Simulation summary

When a surface Hf atom (bonded to 7 O, and to Cl of the adsorbate; 1.8 Å below the adsorbate-free surface's top heavy atom) beside intact adsorbed ZrCl4 on monoclinic HfO2(-111) hydroxylated to 2.3 bridged and 2.3 terminal OH groups/nm² (coverage 0.76 per nm²) is calculated with PBEsol ΔSCF on r2SCAN+rVV10 geometries (remark: its lab check passed, but had no case like this; its calibration, in a metal, may not carry over; at best metastable, as a reacted form is lower; a bond of the surface opens; less sure for a transition metal in a compound), the Hf 4f7/2 core-level binding energy (CLBE, from the surface's pre-adsorption vacuum level, aligned to one measured peak) is 21.08 eV.